Simulation summary

compound, symmetry, case, functional, remark, result
CH3C(O)NCH2 adsorbed on Ni(111), -, -, r²SCAN+rVV10//rev-vdW-DF2, the same calculation in rev-vdW-DF2 missed its lab check, "adsorption energy (negative if bound) -2.64 eV; formation energy (against CH4(g), NH3(g), H2O(g) and H2(g)) 2.94 eV"
Cl/Si(100)-(2×1) at one Cl per dimer atom, -, "reaction SiH4 → SiH3* + H* (opening one of the surface's Si-Si bonds), 1.18 nm² cell, gas at 10 Pa", transition-state theory on HSE06-D3(BJ)//r²SCAN+rVV10, "r2SCAN+rVV10 missed its lab check on sticking probabilities; the product can fall back, so it assumes a further step that takes 1 s; with estimated vibrations", "log10 of the net rate per site in s⁻¹, ignoring competing reactions (150 °C) -24.1; log10 of the net rate per site in s⁻¹, ignoring competing reactions (250 °C) -19.1; log10 of the net rate per site in s⁻¹, ignoring competing reactions (350 °C) -16.1; log10 of the net rate per site in s⁻¹, ignoring competing reactions (450 °C) -15.4"
low-density amorphous InGaZnO4 (5.53 g/cm³), -, "Ga atom (bonded to 4 O; to 5 O without the defect; 2.24 Å from the defect) at an O vacancy holding one H (charge -1; as H on metal; the missing O was bonded to 1 Ga and 3 Zn; nearest metals Zn at 2.0 Å, Ga at 2.2 Å, Zn at 2.5 Å, Zn at 2.5 Å and Zn at 2.7 Å)", r2SCAN meta-GGA, "not checked against measurements; a learned potential made the glass; it may ionize in a larger cell; metals trap two of the electrons, and in HSE06 such forms are almost never as stable as charge +1; without the cell's charged background, about 0.2 eV higher per unit of positive charge; with the core hole its sign may differ", initial-state Ga 1s binding-energy shift (relative to its element's mean in the defect-free film) 0.90 eV; initial-state Ga 1s binding-energy shift (relative to the same atom without the defect) 0.74 eV
a-InGaZnO (In:Ga:Zn = 2:1:1), -, "O atom (bonded to 2 In and 2 Zn; 2.44 Å from the defect) at interstitial H (charge -1; as a hydroxyl; nearest metals In at 2.5 Å, Zn at 2.6 Å, Ga at 2.6 Å, In at 2.6 Å and In at 3.0 Å)", LAK on r²SCAN geometries, "such values missed their lab check; a learned potential made the glass; it may ionize in a larger cell; metals trap two of the electrons, and in HSE06 such forms are almost never as stable as charge +1; includes a lasting rearrangement of the glass; the sign means little, as η is near 1", quadrupole coupling C_Q of ¹⁷O -1.30 MHz
"one Al atom on free-standing monolayer 1T-HfSe2 with two Se vacancies, one in each face and as close as they can be", -, "where it lands, in a periodic sheet of 46 atoms", HSE06+rVV10 on r²SCAN+rVV10 geometries, the spin state depends on the k-mesh, highest filled level relative to the vacuum (on the atom's side) -4.94 eV; lowest empty level relative to the vacuum (on the atom's side) -4.62 eV
isolated neutral Y–Ta atom pair, -, "lowest electronic state found, head-on collision, by centre-of-mass energy", scalar-relativistic MP2, "not checked against measurements; lacks spin-orbit coupling, which matters here", distance of closest approach (at 100 eV) 1.168 Å
(101) face of alpha-cristobalite SiO2 carrying 4.9 hydroxyls per square nanometre as single silanols, -, "C atom (in C10H26HfN3; bonded to 3 H and C; one of 5 alike) of the adsorbed product of the step O-Hf(NEt2)3* → O-Hf(NHEt)(NEt2)2* + CH2=CH2 (earlier: Hf(NEt2)4 binds at O-H and loses NEt2 as HNEt2), coverage 0.61 per nm²", HSE06 ΔSCF on r²SCAN+rVV10 geometries, "its lab check passed, but had no case like this; the product may have lower forms", "core-level C 1s binding energy (from the vacuum level of the adsorbate-free surface, calibrated to one measured line) 289.92 eV"
bilayer of H-WSTe (S-W-Te from the bottom) on WSe2 sliding from AbA BaB to AbA CbC stacking, -, "sites lettered from the bottom, anions in capitals, strained to a common lattice", r²SCAN+rVV10, not checked against measurements, lattice constant 3.326 Å; biaxial strain of the WSe2 layer 0.68 %; biaxial strain of the H-WSTe (S-W-Te from the bottom) layer -0.72 %; magnitude of the electrostatic potential step across a lone H-WSTe layer on this lattice 1.475 V; change in the electrostatic potential step (vacuum above minus below) -28.8 mV; switchable 2D polarization (half the magnitude of the change in the vertical dipole per area) 0.128 pC/m
otherwise H-saturated Ge(110), -, "reaction SiH2Cl2(g) → SiH2Cl* + Cl* (dissociative adsorption) at two bonded surface atoms (bare Ge and bare Ge), 1.36 nm² cell", transition-state theory on r²SCAN+rVV10, this method missed its lab check on barriers, "log10 of the rate of crossing the barrier in s⁻¹ (from the gas at 1 Torr, per free site, 300 °C) -0.1; log10 of the rate of crossing the barrier in s⁻¹ (from the gas at 1 Torr, per free site, 400 °C) 0.1; log10 of the rate of crossing the barrier in s⁻¹ (from the gas at 1 Torr, per free site, 500 °C) 0.2; log10 of the rate constant of crossing the barrier in s⁻¹ (from the adsorbed state, 300 °C) 8.0; log10 of the rate constant of crossing the barrier in s⁻¹ (from the adsorbed state, 400 °C) 8.5; log10 of the rate constant of crossing the barrier in s⁻¹ (from the adsorbed state, 500 °C) 8.9"
a-Si3N4 with 4.3 NH2/nm² and 4.3 NH/nm², -, "reaction [C5H7O2]* + Mo(CO)6 → [C5H7O2]Mo(CO)5* + CO at a full inhibitor layer of acetylacetone (enol) (bound by Hacac + NH2* → C5H7O2* + NH3; 3.4 per nm²), 1.16 nm² cell, gas at 10 Pa", transition-state theory on rev-vdW-DF2//r²SCAN+rVV10, not checked against measurements; its edge-sharing tetrahedra may be unusually reactive; one patch of a glass that a learned potential made; the slab has a lower form; with estimated vibrations, "log10 of the net rate per site in s⁻¹, ignoring competing reactions (150 °C) -9.1; log10 of the net rate per site in s⁻¹, ignoring competing reactions (250 °C) -7.2; log10 of the net rate per site in s⁻¹, ignoring competing reactions (350 °C) -5.9"
reaction GaF(NH2)(g) → GaF(g) + NH2(g), -, -, B2GP-PLYP-D3(BJ)//ωB97X-D3(BJ), not checked against measurements, bond dissociation energy at 0 K 1.22 eV
a-SiCN:H with 39 at.% H (modeled as Si36N22C28H54), -, "reaction Si-C + HBr → Si-Br + H-C of one molecule with one Si-C bond, at one 1.89 Å bond picked for a low transition state, with the attacked Si bonded to 1 H, 2 N and 1 C, and the leaving C to 1 H and 3 Si at angles of 99°, 112° and 124° to the bond", PBE0-D3(BJ) on r²SCAN+rVV10 geometries, the same calculation in r2SCAN+rVV10 missed its lab check on reaction energies; the glass is a bond-switching model, "reaction energy (from the free gas and the empty glass, negative if favourable) -0.88 eV"
intermediate minimum on the potential energy surface for the gas-phase ligand exchange ZrF4 + AlH3 → ZrHF3 + AlH2F, -, "singlet, with both the old and the new bonds", PBE0-D3(BJ)//ωB97X-D3(BJ), not checked against measurements, enthalpy at 298 K relative to the separated reactants -108.7 kJ/mol
O vacancy near the amorphous ZrO2/amorphous SiO2 interface, -, "3.1 Å into the amorphous SiO2 from interface 1, at a site bonded to 2 Si", HISS, one site in one model; shallow levels aren't counted, stable charge with the Fermi level at the VBM of amorphous ZrO2 2 e; stable charge with the Fermi level at the CBM of amorphous ZrO2 0.00 e
Rh2Si, Pnma, Si on Rh's site paired with one Rh vacancy, r2SCAN meta-GGA, not checked against measurements, binding energy (positive if they attract) (Rh vacancy and Si on Rh's site) 0.31 eV
polar orthorhombic (Pca21) HfO2 with Sm on 6.25% of the cation sites and compensating vacancies on 1.56% of the O sites, -, "stress-free, one quasi-random Hf30Sm2O63 cell, uniform polarization reversal through the tetragonal structure", r2SCAN meta-GGA, not checked against measurements; the tetragonal structure is distorted, "switching barrier 70.7 meV per formula unit; energy of the reversed state relative to the start, with the dopants left in place 28.6 meV per formula unit; spontaneous polarization (half the charge switched along c) 47.0 μC/cm²"
non-polar Pbcn phase of Hf0.5Zr0.5O2 with 12.5% of the cations replaced by In and 12.5% by Nb, -, "stress-free, one quasi-random Hf12Zr12In4Nb4O64 cell", HSE06 on r²SCAN+rVV10 geometries, not checked against measurements, energy relative to the polar Pca21 phase -28.9 meV per formula unit
clean Ru(0001) surface versus an a-SiO2 surface with 4.1 OH groups per nm², -, "initial uptake of (cyclopentadienyl)tris(dimethylamido)hafnium after the inhibitor butanal (100 Pa; a layer with a one-molecule gap in each cell wherever it stays), precursor at 10 Pa", transition-state theory on optB88-vdW//r²SCAN+rVV10 (no better than guessing on published processes), "r2SCAN+rVV10 missed its lab check on sticking probabilities; first steps on ideal surfaces, not a film's selectivity; one patch of a glass that a learned potential made; the slab has a lower form; this approach missed its lab check on selectivity; uptake on Ru(0001) may be too high", log10 of the uptake rate on Ru(0001) over that on SiO2 (150 °C) -3.6; log10 of the uptake rate on Ru(0001) over that on SiO2 (250 °C) -5.0; log10 of the uptake rate on Ru(0001) over that on SiO2 (350 °C) -5.9
adsorbate-free Co (0001) facet, -, "surface Co atom (bonded to 9 Co, and to C of the adsorbate; level with the adsorbate-free surface's top heavy atom; one of 2 alike) beside reacted EtI (split into C2H5 (on Co) and I (on Co)), coverage 1.19 per nm²", r²SCAN ΔSCF on r²SCAN+rVV10 geometries, "its lab check passed, but had no case like this; its calibration, in a metal, may not carry over; other products may be lower; about the mean of a spin-split line", "core-level Co 2p3/2 binding energy (from the Fermi level, calibrated to one measured line) 778.37 eV"
AlScCu2, Fm-3m, r2SCAN structure, LAK, -, mean Fermi velocity 6.69 ×10⁵ m/s
freestanding (-101)-oriented monoclinic Hf0.5Zr0.5O2 (P21/c) thin film with a thickness of 8 cation layers, -, "Hf and Zr in alternate planes, with 1 × (O added as a peroxide) on each face per 35 Å² cell", r²SCAN+rVV10, not checked against measurements, mean bond length in cation layer 7 (counted from the face with the higher vacuum level) 2.152 Å; mean bond length in cation layer 8 (counted from the face with the higher vacuum level) 2.054 Å
reaction Ru(EtCp)(dmpd)(g) + 14 NH3(g) → Ru(s) + 14 HCN(g) + 24 H2(g), -, "dmpd: 2,4-dimethylpentadienyl", ωB97M(2) with measured sublimation enthalpies, the same calculation in ωB97M-V missed its lab check, reaction enthalpy at 298 K 25.59 eV
interstitial oxygen in amorphous indium gallium oxide (In:Ga = 1:2), -, "at a site where it rests at charge 0 as a peroxide ion, with O bonded to Ga at 1.95 Å, In at 2.20 Å, and O bonded to Ga at 2.02 Å, In at 2.17 Å", r2SCAN meta-GGA, "a learned potential made the glass; not checked against measurements, and a related check on crystals missed; a single hole may be bound too weakly; one site in one model", transition level below conduction band (0/-1) 0.78 eV; transition level below conduction band (-1/-2) 0.92 eV; transition level above valence band (0/-1) 1.04 eV; transition level above valence band (-1/-2) 0.91 eV
isolated neutral As–Ru atom pair, -, lowest electronic state found, scalar-relativistic r²SCAN, -, highest occupied orbital energy (0.3 Å apart) -2.19 eV; highest occupied orbital energy (0.35 Å apart) -5.01 eV; highest occupied orbital energy (0.4 Å apart) -5.60 eV; highest occupied orbital energy (0.45 Å apart) -5.19 eV; highest occupied orbital energy (0.5 Å apart) -4.89 eV; highest occupied orbital energy (0.6 Å apart) -3.59 eV
a-InGaZnO (In:Ga:Zn = 4:2:3), -, "O atom (bonded to 1 In, 1 Ga and 1 Zn at 1.80 to 2.05 Å), defect-free, quenched sample 5", r2SCAN meta-GGA, such values missed their lab check; a learned potential made the glass, quadrupole coupling C_Q of ¹⁷O 3.42 MHz; field-gradient asymmetry η 0.82
amorphous Ga2O3, -, "O atom (bonded to 3 Ga at 1.80 to 2.14 Å) (the lower in coupling of 2 such), defect-free, quenched sample 4", r2SCAN meta-GGA, such values missed their lab check; a learned potential made the glass, quadrupole coupling C_Q of ¹⁷O 4.98 MHz; field-gradient asymmetry η 0.62
TiN(111)–orthorhombic Hf0.5Zr0.5O2–TiN(111) sandwich structure with its oxygen content raised by 5.6 atoms/nm², -, N atom (bonded to 1 Al at 2.04 Å and 5 Ti at 2.07 to 2.23 Å; bonded to the added Al; 1.0 Å into the electrode from the electrode's outer plane that the polarization points towards) at Al on Ti's site (in the electrode's outer plane that the polarization points towards) in a stack, PBEsol ΔSCF on r²SCAN geometries, atoms' shifts narrowly missed their lab check; one small model of the interface; the oxide has a head-to-head domain wall, "core-level N 1s binding energy (from the Fermi level, calibrated to one measured line) 397.57 eV; core-level N 1s binding-energy shift (relative to the mean line inside the electrode without the defect) 0.33 eV; initial-state part of the N 1s shift (relative to the mean line inside the electrode without the defect) 0.14 eV; final-state (screening) part of the N 1s shift (relative to the mean line inside the electrode without the defect) 0.19 eV"
Al2O3/Al0.25Ga0.75N(0001) stack, -, Ga atom (bonded to 4 N at 1.95 to 1.96 Å; 6.0 Å into the Al0.25Ga0.75N from the interface at the Ga face (0001) of Al0.25Ga0.75N) in a stack, HSE06 ΔSCF, atoms' shifts narrowly missed their lab check; one small model of the interface; the glass has partly ordered, core-level Ga 2p binding-energy shift (relative to the mean line inside the Al0.25Ga0.75N) 0.01 eV
Mo3Si, Pm-3n, off-center F on Si's site, DFT (PBEsol), not checked against measurements, "formation energy relative to that of F's most stable site (extreme Mo-rich limit, where a native defect costs no energy) 0.00 eV; formation energy relative to that of F's most stable site (extreme Si-rich limit, where a native defect costs no energy) 2.89 eV; formation energy relative to that of F's most stable site (chemical potentials midway between their two extremes) 1.02 eV"
"clean, unfunctionalized surface of amorphous Al2O3", -, "methoxo(methyl)bis(methylcyclopentadienyl)hafnium adsorbed, 1.11 nm² cell, gas at 10 Pa", transition-state theory on HSE06-D3(BJ)//r²SCAN+rVV10, not checked against measurements; one patch of a glass that a learned potential made; the adsorbed molecule has a nearly broken bond, "log10 of the equilibrium fractional coverage by the intact molecule, ignoring reactions (250 °C) 0.0"
gas-phase dissociation GeCl4(NHMe2) → GeCl3(NHMe2) + Cl, -, -, r²SCAN-D4//ωB97X-D3(BJ), not checked against measurements, bond dissociation energy at 0 K 3.17 eV
H3PO4-induced splitting of TaO(OH)2-OTaO(OH)2 (Ta2O5 model cluster) at its Ta–O bond under aqueous conditions, -, "3 further explicit waters, etchant at 1 mol/L, a path on which the metal first binds the new group", ωB97M-V/SMD//B3LYP-D4, "this method missed its lab check; includes the metal's uptake of water; the metal may hold too few waters; forms with a further bridge, which can be much lower, were left out", Gibbs energy of the product complex relative to the separated reactants (25 °C) -73.4 kJ/mol